Ni₅Pd₃ [R-3m] | r2SCAN | shear modulus: 67 GPa | modulus of elasticity: 179 GPa
Zn₃(BO₃)F₃ [P6₃/m] | r2SCAN | bulk modulus B: 125 GPa